DFT results

r²SCAN gives tetragonal LiPbSb (P4/nmm, tetragonal) a volume per atom of 25.9 Å^3/atom. r²SCAN gives PtN2 (Pa-3) a volume per atom of 9.3 Å^3/atom.